Simulation summary

hexagonal ordered W₀.₅Mo₀.₅Se₂ (P6̄m2, #187), under uniaxial strain of -1.5% in the [0001] direction by PBE+D3(BJ) -> lattice constant a 3.283 Å, c 12.57 Å, ρ 8.434 g/cc, mean distance to the closest neighbouring atom 2.530 Å, minimum distance from Mo to its nearest neighbors 2.526 Å, longest center-to-vertex distance in the Mo coordination polyhedron 2.526 Å
hexagonal HIV (P6₃/mmc, #194) by PBE -> lattice constant a 4.802 Å, c 7.146 Å, ρ 4.162 g/cc, mean distance to the closest neighbouring atom 2.115 Å
trigonal Ge₂Sc₂Te₅ (P3̄m1, #164) by rVV10 -> lattice constant a 4.234 Å, c 17.25 Å, ρ 5.413 g/cc, mean distance to the closest neighbouring atom 2.957 Å
tetragonal Co₂FeNi (P4/mmm, #123) by PBE -> lattice constant a 3.525 Å, c 3.567 Å, ρ 8.706 g/cc, mean distance to the closest neighbouring atom 2.493 Å
hexagonal MoNbNi₆ (P6̄m2, #187), P = 2.5 GPa by PBEsol -> lattice constant a 5.024 Å, c 4.227 Å, ρ 9.721 g/cc, mean distance to the closest neighbouring atom 2.488 Å
orthorhombic CoGeNiSi (Pmn2₁, #31) by PBE -> lattice constant a 3.248 Å, b-axis lattice constant 5.323 Å, c 5.877 Å, ρ 7.136 g/cc, mean distance to the closest neighbouring atom 2.308 Å, minimum distance from Co to its nearest neighbors 2.355 Å
trigonal AlBN₂ (P3m1, #156) by PBEsol -> lattice constant a 2.853 Å, c 4.675 Å, ρ 3.316 g/cc, mean distance to the closest neighbouring atom 1.641 Å, minimum distance from N to its nearest neighbors 1.516 Å, longest center-to-vertex distance in the N coordination polyhedron 1.895 Å
GeSi8C3 (Cm) by PBE -> lattice constant a 9.714 Å, b-axis lattice constant 3.409 Å, c 12.00 Å, ρ 2.823 g/cc, mean distance to the closest neighbouring atom 1.960 Å, β angle of the conventional unit cell 99.30 °
orthorhombic Au₅EuSi₃ (Cmcm, #63) by PBE+U -> lattice constant a 4.099 Å, b-axis lattice constant 13.06 Å, c 13.56 Å
hexagonal ordered W₀.₅Mo₀.₅S₂ (P6̄m2, #187), P = 0.5 GPa by PBE+D3(BJ) -> lattice constant a 3.147 Å, c 12.03 Å, ρ 6.564 g/cc, mean distance to the closest neighbouring atom 2.402 Å
BaPb3 (R-3m), +1% uniaxial strain along [0001] by LDA -> lattice constant a 7.169 Å, c 25.44 Å, ρ 10.02 g/cc, mean distance to the closest neighbouring atom 3.336 Å, minimum distance from Ba to its nearest neighbors 3.568 Å, longest center-to-vertex distance in the Ba coordination polyhedron 3.630 Å; vs lab value: unstrained BaPb3 (Mg3In type, R-3m): density 9.62 g/cm³ (single crystal, X-ray density, single-crystal X-ray diffraction); unstrained BaPb3 (hR9, R-3m): a = 7.287, c = 25.77 Å
rhombohedral Hf₄Si₅W (R3̄m, #166), P = 3 GPa by r2SCAN -> lattice constant a 3.703 Å, c 45.28 Å, ρ 9.617 g/cc, mean distance to the closest neighbouring atom 2.602 Å, minimum distance from Hf to its nearest neighbors 2.648 Å, longest center-to-vertex distance in the Hf coordination polyhedron 2.654 Å